Computed values

r2SCAN+D3(BJ)+SOC predicts that In at the Ag position (In_Ag) (6-fold site) in Ca3Ag8 intermetallic (space group Im-3m, #229) (1 in 32) has a ΔE_sub of -0.39 eV. SevenNet-0 (machine-learned potential) gives Ga at the Hg position (Ga_Hg) in Ag2HgGeSe2Te2 (space group C2, #5) (1 in 4) a ΔE_sub of -0.63 eV. HSE06 gives Ga at the In position (Ga_In) in strontium copper indium germanide (Sr2Cu3InGe4) (space group P-4m2, #115) (1 in 4) a ΔE_sub of -0.19 eV. rMS-RPBEl gives Br substituting for S (5-fold site) in Sc3S4 (space group P-1) (1 in 16) (remark: doubtful: it includes the strain energy of another functional's geometry) a ΔE_sub of 1.59 eV. HSE06 gives In substituting for Mg in Ba2MgBi2 (space group C2/c) (1 in 6) (remark: doubtful: it includes the strain energy of another functional's geometry) a ΔE_sub of 1.05 eV. r2SCAN+SOC predicts that Cd at the Ga position (Cd_Ga) (12-fold site) in LaCu4Ga6 intermetallic (space group P-6m2, #187) (1 in 18) (remark: doubtful: it includes the strain energy of another functional's geometry) has a ΔE_sub of 0.33 eV. TM predicts that Zr at the Y position (Zr_Y) (next to 3 As and 3 Te) in Y3AsTe2 (space group P-3m1, #164) (1 in 12) (remark: doubtful: it includes the strain energy of another functional's geometry) has a ΔE_sub of 1.45 eV. N12 gives As at the Si position (As_Si) (5-fold site) in lanthanum platinum copper silicide (La2Pt4CuSi3) (space group C222, #21) (1 in 9) (remark: doubtful: it includes the strain energy of another functional's geometry) a ΔE_sub of 0.52 eV. vdW-DF-cx gives Mg at the Pt position (Mg_Pt) (next to 3 Pt and 3 Te) in platinum telluride (Pt2Te3) (space group C2/m, #12) (1 in 12) (remark: doubtful: it includes the strain energy of another functional's geometry) a ΔE_sub of -0.03 eV. MACE-MPA-0 (machine-learned potential) gives B at the N position (B_N) in barium iridium silver nitride (Ba2IrAgN) (space group P4/mmm, #123) (1 in 6) a ΔE_sub of 1.02 eV. r2SCAN+rVV10 gives Sb substituting for Pb (site 3 of 3) in Pb4Hf3TiO12 (space group Pm) (1 in 8) a ΔE_sub of 1.99 eV. HSE06 predicts that F at the O position (F_O) (next to 2 Bi and 1 In) in indium bismuth oxide (InBiO4) (space group P2/c, #13) (1 in 16) (remark: doubtful: it includes the strain energy of another functional's geometry) has a ΔE_sub of -1.52 eV. vdW-DF2 predicts that Cl substituting for O in Ba2RuInO6 (space group Fm-3m) (1 in 18) (remark: not the ground state; doubtful: it includes the strain energy of another functional's geometry) has a ΔE_sub of 2.06 eV. mBEEF gives Cl at the Te position (Cl_Te) in Pb2SnSe2Te (space group P-3m1, #164) (1 in 4) a ΔE_sub of -0.55 eV. HSE06 gives Sb at the Hg position (Sb_Hg) (site 1 of 2) in AgHg2BSe4 (space group I-4, #82) (1 in 8) (remark: doubtful: it includes the strain energy of another functional's geometry) a ΔE_sub of 1.94 eV. optB86b-vdW predicts that B at the N position (B_N) (next to 6 Ta) in Ta2NbCN2 (space group P3m1, #156) (1 in 8) (remark: doubtful: it includes the strain energy of another functional's geometry) has a ΔE_sub of 3.62 eV. r2SCAN gives Au substituting for Pd in SrPdIn4 (space group P21/m) (1 in 4) (remark: doubtful) a ΔE_sub of 0.39 eV. HSE06 gives Al at the Ge position (Al_Ge) in titanium germanide (Ti2Ge) (space group I4/mcm, #140) (1 in 8) a ΔE_sub of 1.14 eV. TM predicts that Pb at the In position (Pb_In) in Mg6InSn intermetallic (space group P4/mmm, #123) (1 in 8) (remark: doubtful: it includes the strain energy of another functional's geometry) has a ΔE_sub of 0.19 eV. r2SCAN+rVV10 predicts that C at the N position (C_N) (next to 1 Y and 5 Zr) in yttrium zirconium nitride (YZr2N3) (space group I4/mmm, #139) (1 in 15) has a ΔE_sub of 1.63 eV. r2SCAN predicts that Se at the Te position (Se_Te) in Y4As3Te (space group Pmmm, #47) (1 in 4) has a ΔE_sub of -1.16 eV. PBEsol predicts that O at the N position (O_N) (site 1 of 2) in In4N2PAs (space group P1, #1) (1 in 8) has a ΔE_sub of -2.52 eV. LDA gives Sb at the Te position (Sb_Te) (next to 2 Cd and 2 Zn) in ordered Cd0.25Zn0.75Te (space group P-4m2, #115) (1 in 16) a ΔE_sub of 1.32 eV. HSE06 gives Si at the Ga position (Si_Ga) in Ca2AuGa intermetallic (space group Fm-3m, #225) (1 in 8) a ΔE_sub of 0.15 eV. BEEF-vdW predicts that Al at the Ga position (Al_Ga) in perovskite YGaO3 (1 in 8) (remark: doubtful: it includes the strain energy of another functional's geometry) has a ΔE_sub of -3.11 eV. r2SCAN+D3(BJ)+SOC predicts that In at the Zn position (In_Zn) in ordered Cd0.75Zn0.25Se0.75Te0.25 (space group Pm, #6) (1 in 4) (remark: doubtful: it includes the strain energy of another functional's geometry) has a ΔE_sub of 1.28 eV. PBEsol predicts that Sr at the Ca position (Sr_Ca) in calcium copper sulfide (CaCu3S3) (space group R-3, #148) (1 in 8) has a ΔE_sub of 0.14 eV. r2SCAN+SOC predicts that Mg at the In position (Mg_In) (7-fold site) in Pt3In4 intermetallic (space group R-3m, #166) (1 in 16) (remark: doubtful: it includes the strain energy of another functional's geometry) has a ΔE_sub of -0.32 eV. optB88-vdW predicts that Hf at the In position (Hf_In) in phi-AgIn2 (space group I4/mcm, #140) (1 in 16) (remark: doubtful: it includes the strain energy of another functional's geometry) has a ΔE_sub of 0.71 eV. r2SCAN+rVV10 gives Fe substituting for Ru in MoRu2Ni (space group P4/mmm) (1 in 16) a ΔE_sub of 0.19 eV. r2SCAN predicts that Hg at the Al position (Hg_Al) in Ti3Al intermetallic (space group Pm-3n, #223) (1 in 8) has a ΔE_sub of 0.21 eV. LDA gives Co at the Zn position (Co_Zn) (site 1 of 2) in α-Zn3V2O8 (1 in 6) (remark: doubtful: it includes the strain energy of another functional's geometry) a ΔE_sub of 2.03 eV.